Calculated properties

Compound  Functional  Net magnetic moment [μB/atom]
double perovskite barium zinc tungstate  r2SCANh  0.00